## gaseous GaMe3(NH3), name: amminetrimethylgallium
G0W0@ωB97X-D3(BJ)//ωB97X-D3(BJ) results
EB of occupied level 1 (numbered from the HOMO, degenerate levels grouped): 9.0 eV

## reaction Ni(EtCp)2* → Ni(EtCp)* + (EtCp)* on Ni/Si-terminated NiSi(111) precovered with 2.6 H per nm², in-plane cell area 1.54 nm²
RPBE//rev-vdW-DF2 results
remark: DFT didn't follow the whole path
reaction barrier measured from the adsorbed reactant: 1.67 eV

## hydroxylated m-ZrO₂(001) at a bridging OH coverage of 7.5 nm⁻², Al atom (in CH3AlCl; bonded to C and Cl, and to 3 O of the surface) of the adsorbed product of the step O-H* + AlMe2Cl → O-AlMeCl* + CH4, surface coverage 0.93 nm⁻²
HSE06 ΔSCF on r²SCAN+rVV10 geometries results
remark: its lab check passed, but had no case like this; its calibration, in a metal, may not carry over; the product may have lower forms
Al 2p3/2 core-level binding energy (CLBE, from the surface's pre-adsorption vacuum level, aligned to one measured peak): 78.43 eV

## amorphous indium gallium oxide with an atomic In:Ga ratio of 1:1, O atom (bonded to 2 In and 1 Ga; 2.48 Å from the defect) at an O vacancy holding one H (charge -1; as H on metal; the missing O was bonded to 3 In and 1 Ga; nearest metals In at 1.6 Å, Ga at 1.7 Å, In at 2.4 Å, In at 2.4 Å and Ga at 3.6 Å)
DFT (r2SCAN) results
remark: such values missed their lab check; a learned potential made the glass; metals trap two of the electrons, and in HSE06 such forms are almost never as stable as charge +1
¹⁷O quadrupolar coupling constant C_Q: 5.61 MHz
quadrupole asymmetry parameter η: 0.61

## interstitial hydrogen in amorphous indium gallium zinc oxide (In:Ga:Zn = 2:2:1), realization no. 7 of the 168-atom cell
HSE06 + transition-state theory with r²SCAN prefactors results
remark: a learned potential made the glass; the activation energy is too high, to judge by measurements
log₁₀ Dq (cm² s⁻¹), q = +1, at 100 °C: -15.5
log₁₀ Dq (cm² s⁻¹), q = +1, at 200 °C: -12.6
log₁₀ Dq (cm² s⁻¹), q = +1, at 300 °C: -10.7
log₁₀ Dq (cm² s⁻¹), q = +1, at 400 °C: -9.4

## initially clean GaAs(110) with 2.2 adsorbed HCl molecules per nm², reaction HCl(g) → HCl(surface, split or whole), surface area of 1.35 nm² per cell
RPBE//r²SCAN+rVV10 results
remark: r2SCAN+rVV10 missed its lab check on metals
mean differential reaction energy over the range from zero to this coverage: -0.78 eV
mean differential reaction energy over the coverage step from 0.7 per nm² to this coverage: -0.82 eV

## wurtzite GaN with In on 8.33% of the cation sites, (0001) film at +3% biaxial strain, one quasi-random Ga44In4N48 cell, uniform polarization reversal through the layered hexagonal structure
r²SCAN+rVV10 results
V‡ per cation site: 22.75 Å³
transition-state c/a ratio: 1.458
calculated bandgap (at the transition state): 1.8 eV

## aqueous cleavage of the Si-O bond of Si(CH=CH2)(CH3)2-OSiH3 (a cluster model of a silylated oxide or low-k film) by acid hydrolysis with H3O⁺, 3 extra explicit H2O, [etchant] = 1 M, direct route, no adduct
ωB97M-V/C-PCM//B3LYP-D4 results
remark: this method missed its lab check; probably too high, as the hydronium must stay beside the bond
Gibbs free energy barrier at 25 °C (largest rise from the reactants or any preceding minimum): 99.8 kJ mol⁻¹
per-bond log10 TST rate (rate in s⁻¹) for 1 M etchant at T = 25 °C: -4.7